{"formula": "alpha-O", "case": "started as C2/c", "xc": "r²SCAN+D3(BJ)", "highest spin moment of any atom [Bohr magnetons]": 0.659, "energy relative to the C2/m phase [meV atom⁻¹]": -2.69}
{"formula": "hexagonal FePdNi6", "sg": "P-6m2", "xc": "optB88-vdW", "net magnetization [Bohr magnetons per atom]": 0.83}
{"formula": "tetragonal UIrGa5", "sg": "P4/mmm", "xc": "r²SCAN+SOC", "N(E) within ~0.2 eV of EF [states/eV per atom]": 0.544}
{"formula": "trigonal Sn2Cd6S7Se", "sg": "P3m1", "xc": "DFT-PBEsol", "effective mass of electrons [mₑ]": 0.28}
{"formula": "tetragonal MnFe5Cd4", "sg": "P4/mmm", "case": "on the lattice of MnFe5Ga4", "xc": "DFT-HSE06", "N(E) within ~0.2 eV of EF [states/eV per atom]": 0.345, "electron spin polarization in an energy window around EF [%]": -19.74, "highest spin moment of any atom [Bohr magnetons]": 2.918}
{"formula": "CsCl-type PdAl", "case": "+0.8% biaxial strain in the (001) plane", "xc": "MS-PBEl", "remark": "doubtful: the k-mesh, or the interpolation on it, may be too coarse", "volume per atom [Å3/atom]": 14.3}
{"formula": "Co6SiSb", "sg": "P4/mmm", "case": "-2.25% uniaxial strain along [001], other dimensions held", "xc": "DFT-r2SCAN", "net magnetization [Bohr magnetons per atom]": 0.71}
{"formula": "tetragonal Pt8Al", "sg": "I4/mmm", "case": "-3% uniaxial strain along [001], other dimensions held", "xc": "DFT (LDA)", "theoretical bandgap [eV]": 0.00}